Simulation summary

* silicon-I, B–Al defect pair (B_{Si}–Al_{Si}), charge -1, spin 1/2, about C3v symmetry, nucleus: Si with 3 Si at 2.34 to 2.37 Å and 1 Al at 2.46 Å, 3.99 Å from the atom with the most spin, mean of 3 alike: PBEsol on HSE06 geometries (remark: probably depends on the cell's size; the isotropic part lacks core polarization) isotropic hyperfine constant a(²⁹Si) -2.61 MHz, b(²⁹Si) (A∥ = a + 2b) -1.84 MHz
* quartz (silica) in P3221, H–Zr defect pair (H_{i}–Zr_{Si}), charge 0, spin 1/2, about C1 symmetry, nucleus: Si with 4 O at 1.61 to 1.62 Å, 4.93 Å from the atom with the most spin: hybrid DFT (HSE06) (remark: this charge is never the stable one; the isotropic part lacks core polarization) isotropic hyperfine constant a(²⁹Si) -18.2 MHz, b(²⁹Si) (A∥ = a + 2b) -0.89 MHz
* 4H-SiC in P63mc, interstitial C next to interstitial O, 4H polytype, charge +1, spin 1/2, about Cs symmetry, nucleus: Si with 3 C at 1.72 to 1.79 Å and 1 O at 1.74 Å, 1.72 Å from the atom with the most spin: r2SCAN on HSE06 geometries (remark: the isotropic part lacks core polarization) isotropic hyperfine constant a(²⁹Si) 34.8 MHz, b(²⁹Si) (A∥ = a + 2b) 1.16 MHz
* beta-silicon nitride, P–P defect pair (P_{Si}–P_{Si}), charge -1, spin 1/2, about C1 symmetry, nucleus: Si with 4 N at 1.73 to 1.75 Å, 2.88 Å from the atom with the most spin: hybrid DFT (HSE06) (remark: this charge is never the stable one; the isotropic part lacks core polarization) isotropic hyperfine constant a(²⁹Si) -29.6 MHz, b(²⁹Si) (A∥ = a + 2b) -2.13 MHz
* sinoite (disilicon dinitride oxide), vacancy–B defect pair (V_{N}–B_{Si}), charge -1, spin 1/2, about C1 symmetry, nucleus: Si with 1 O at 1.68 Å, 2 N at 1.81 to 1.83 Å and 1 Si at 2.48 Å, 2.92 Å from the atom with the most spin: hybrid DFT (HSE06) (remark: this charge is never the stable one; the isotropic part lacks core polarization) isotropic hyperfine constant a(²⁹Si) -155 MHz, b(²⁹Si) (A∥ = a + 2b) -20.7 MHz